First-principles data

Q: What does r2SCAN+rVV10 give for an O vacancy near the interface of amorphous HfO$_{2}$ on monolayer WS$_{2}$ (in a-HfO$_{2}$, 1.6 Å from interface 2, site bonded to 3 Hf, E$_{F}$ at the monolayer WS$_{2}$ VBM, referenced to molecular O$_{2}$) (remark: one site in one model; the defect moves or rebonds away from this site; not converged with the cell's size; a lower structure may be missing; not checked against measurements)?
A: The formation energy for a defect charge of +2 is 0.45 eV.

Task: estimate the r2SCAN+rVV10//rev-vdW-DF2 result for CH$_{2}$CHCCH$_{2}$ adsorbed on Mo(110) with an O precoverage of 8.0 nm⁻² (in-plane cell area 1.12 nm²) (remark: the same calculation in rev-vdW-DF2 missed its lab check on clean surfaces; the layer rearranges into a higher form than its reference, and a lower one may exist).
Answer: ΔE$_{form}$ (ref. CH$_{4}$(g) and H$_{2}$(g)) 3.32 eV and ΔE$_{ads}$ relative to the clean surface (positive = weaker adsorption) 1.04 eV

Q: What does r2SCAN+rVV10//rev-vdW-DF2 give for CHCHCHCHCHCH/Rh(100) (remark: the same calculation in rev-vdW-DF2 missed its lab check)?
A: The ΔE$_{form}$ (ref. CH$_{4}$(g) and H$_{2}$(g)) is 4.64 eV.

Q: What does optB88-vdW//rev-vdW-DF2 give for CH$_{2}$ on Cp-precovered Ir(111) (1.9 Cp/nm²) (in-plane cell area 1.61 nm²) (remark: the same calculation in rev-vdW-DF2 missed its lab check on clean surfaces; an adsorbed state may be short-lived; the layer has a lower arrangement that the search missed)?
A: The ΔE$_{form}$ (ref. CH$_{4}$(g) and H$_{2}$(g)) is 0.75 eV.

Q: What does r2SCAN+rVV10 give for interstitial hydrogen near the interface between amorphous SiO$_{2}$ and monolayer MoS$_{2}$ (0.4 Å into the monolayer MoS2 from interface 2, bonded to 1 O at charge +1, bonded to 1 S at charge -1, Fermi level at the VBM of monolayer MoS2, against H2 molecules) (remark: one site in one model; not checked against measurements)?
A: The formation energy for a defect charge of +1 is -0.33 eV, the formation energy for a defect charge of 0 is 1.47 eV and the formation energy for a defect charge of -1 is 3.09 eV.

Task: estimate the HSE06 result for an In vacancy in the interface region of Al$_{2}$O$_{3}$ on In-terminated InP(001) (9.4 Å into the InP from interface 2, the lower cation-terminated (001) face of InP against Al2O3, at a site bonded to 4 P, Fermi level at the VBM of InP, against tetragonal In) (remark: one site in one model; a hybrid's energy for a metal is a doubtful reference; not checked against measurements).
Answer: formation energy for a defect charge of -2 5.96 eV and formation energy for a defect charge of -3 6.97 eV

Task: estimate the HSE06 result for interstitial O near the interface of SiO2 on 4H-SiC(11-20) (1.7 Å into the 4H-SiC from interface 2, bonded to 3 Si at charge +2, bonded to 1 C + 1 Si at charge -2, Fermi level at the VBM of 4H-SiC, against O2 molecules) (remark: one site in one model; not checked against measurements).
Answer: formation energy for a defect charge of 0 -1.44 eV

Q: What does optB88-vdW//rev-vdW-DF2 give for COOH adsorbed on a Ru(0001) slab already carrying 3.1 Me-amd per nm² (1.59 nm² cell, Me-amd: N,N'-dimethylacetamidinate) (remark: the same calculation in rev-vdW-DF2 missed its lab check on clean surfaces)?
A: The energy of formation from H$_{2}$O(g), CH$_{4}$(g) and H$_{2}$(g) is 1.12 eV.

Q: What does r2SCAN+rVV10//rev-vdW-DF2 give for CNH adsorbed on Al-terminated D023-ZrAl3(110) (remark: the same calculation in rev-vdW-DF2 missed its lab check)?
A: The energy of formation from CH$_{4}$(g), NH$_{3}$(g) and H$_{2}$(g) is 2.31 eV.

Task: estimate the rev-vdW-DF2 result for adsorbed SiHI$_{2}$ on Si-terminated CoSi$_{2}$(111) carrying 5.4 pre-adsorbed Co per nm² (in-plane cell area 1.12 nm²) (remark: this method missed its lab check on clean surfaces).
Answer: energy of formation from HI(g), SiH$_{4}$(g) and H$_{2}$(g) -4.61 eV

Task: estimate the HISS result for a missing oxygen atom near the interface of o-Hf$_{0.5}$Zr$_{0.5}$O$_{2}$(100) on a-SiO$_{2}$ (0.7 Å into the orthorhombic Hf0.5Zr0.5O2 from interface 1, at a site bonded to 1 Hf + 1 Zr, Fermi level at the VBM of orthorhombic Hf0.5Zr0.5O2, against O2 molecules) (remark: one site in one model; a lower state of another sort isn't counted; not checked against measurements).
Answer: formation energy for a defect charge of +2 -3.83 eV

Task: estimate the rev-vdW-DF2 result for cyclo[CCH$_{2}$CHCHCHCH$_{2}$CH$_{2}$CH] adsorbate on the Al/Cu-terminated (101) surface of the θ phase of CuAl$_{2}$ (remark: this method missed its lab check).
Answer: ΔE$_{form}$ (ref. CH$_{4}$(g) and H$_{2}$(g)) 7.97 eV

Q: What does r2SCAN give for interstitial H near the interface of SiO2 on the polar faces of Al0.25Ga0.75N (3.6 Å into the amorphous SiO2 from interface 2, the N face, (000-1), of Al0.25Ga0.75N against SiO2, bonded to 1 O at charge +1, bonded to 1 Ga at charge -1, Fermi level at the VBM of Al0.25Ga0.75N, against H2 molecules) (remark: one site in one model; not checked against measurements)?
A: The formation energy for a defect charge of +1 is -2.49 eV.

Task: estimate the r2SCAN result for a vacancy on the Si site near the interface of the HfO$_{2}$/SiO$_{2}$ layers on Si(110) (0.8 Å into the Si from interface 1, the upper (110) face of Si against SiO2, at a site bonded to 1 O + 3 Si, Fermi level at the VBM of Si, against Si) (remark: one site in one model; includes a wider rearrangement of the stack; the carrier is trapped on other atoms nearby; not checked against measurements).
Answer: formation energy for a defect charge of -1 2.85 eV

Task: estimate the RPBE//rev-vdW-DF2 result for SiHCl$_{2}$ on the Si-terminated PtSi(011) surface (axes b < a < c) with a precoverage of 17.7 Pt per nm² (in-plane cell area 1.58 nm²) (remark: the same calculation in rev-vdW-DF2 missed its lab check on clean surfaces; an adsorbed state may be short-lived).
Answer: energy of formation from HCl(g), SiH$_{4}$(g) and H$_{2}$(g) -2.06 eV and ΔE$_{ads}$ relative to the clean surface (positive = weaker adsorption) -0.14 eV

Task: estimate the rev-vdW-DF2 result for adsorbed SiHCl$_{2}$ on Si-terminated Mo$_{3}$Si(110) carrying 7.4 pre-adsorbed Br per nm² (in-plane cell area 1.35 nm²) (remark: this method missed its lab check on clean surfaces; an adsorbed state may be short-lived).
Answer: energy of formation from HCl(g), SiH$_{4}$(g) and H$_{2}$(g) -0.85 eV and ΔE$_{ads}$ relative to the clean surface (positive = weaker adsorption) 2.01 eV

Task: estimate the HSE06 result for vacant O site near the boundary between non-crystalline La$_{2}$O$_{3}$ and non-crystalline HfO$_{2}$ (5.4 Å deep in a-HfO$_{2}$ from interface 1, bonded to 3 Hf, for E$_{F}$ at the valence band edge of a-La$_{2}$O$_{3}$ and O$_{2}$ molecules as the reservoir) (remark: one site in one model; not checked against measurements).
Answer: formation energy for a defect charge of 0 5.95 eV and formation energy for a defect charge of -2 14.11 eV

Q: What does HSE06 give for O_i defect in amorphous In-Ga-Zn oxide, cation ratio In:Ga:Zn = 1:1:2 (at a site where it rests at charge 0 as a peroxide ion, with O bonded to Ga at 1.89 Å, Ga at 1.97 Å, and O bonded to Zn at 2.10 Å, In at 2.14 Å, Fermi level at the conduction band minimum, against ½O2) (remark: a learned potential made the glass; not checked against measurements, and a related check on crystals missed; one site in one model; includes a lasting rearrangement of the glass)?
A: The energy of formation for charge state -2 is -1.45 eV.

Q: What does RPBE//rev-vdW-DF2 give for CCHCHCHCHC/Pt(111) (remark: the same calculation in rev-vdW-DF2 missed its lab check)?
A: The ΔE$_{form}$ (ref. CH$_{4}$(g) and H$_{2}$(g)) is 7.84 eV.

Task: estimate the optB88-vdW//rev-vdW-DF2 result for Hf(NH3)Cp adsorbed on Hf/N-terminated HfN(100) (remark: the same calculation in rev-vdW-DF2 missed its lab check; some starts fell apart, so it may be short-lived).
Answer: formation energy relative to Hf(s), CH$_{4}$(g), NH$_{3}$(g) and H$_{2}$(g) 4.23 eV

Q: What does r2SCAN+rVV10//rev-vdW-DF2 give for CHCCHCHCHC on Al/Ru-terminated RuAl(110) (remark: the same calculation in rev-vdW-DF2 missed its lab check; the slab's lower magnetic state isn't used)?
A: The ΔE$_{form}$ (ref. CH$_{4}$(g) and H$_{2}$(g)) is 6.20 eV.

Task: estimate the HISS result for In on Si's site near the interface of amorphous SiO2 on amorphous InGaZnO4 (2.1 Å into the amorphous SiO2 from interface 2, at a site bonded to 4 O, Fermi level at the VBM of amorphous InGaZnO4, against tetragonal In and Si) (remark: one site in one model; includes a wider rearrangement of the stack; not converged with the cell's size; a hybrid's energy for a metal is a doubtful reference; not checked against measurements).
Answer: formation energy for a defect charge of +1 4.09 eV, formation energy for a defect charge of 0 6.12 eV and formation energy for a defect charge of -1 7.39 eV

Q: What does RPBE//rev-vdW-DF2 give for CH3CH2C adsorbed on Si-terminated HfSi(210) (axes b < c < a) (remark: the same calculation in rev-vdW-DF2 missed its lab check)?
A: The ΔE$_{form}$ (ref. CH$_{4}$(g) and H$_{2}$(g)) is 3.18 eV.

Task: estimate the HISS result for O interstitial near the amorphous Al$_{2}$O$_{3}$/amorphous InGa$_{3}$Zn$_{2}$O$_{8}$ interface (5.8 Å into the amorphous InGa3Zn2O8 from interface 1, bonded to 1 O at charge +2, bonded to 1 Ga + 2 In + 1 Zn at charge -2, Fermi level at the VBM of amorphous InGa3Zn2O8, against O2 molecules) (remark: one site in one model; not checked against measurements).
Answer: formation energy for a defect charge of +2 -2.04 eV and formation energy for a defect charge of +1 -0.76 eV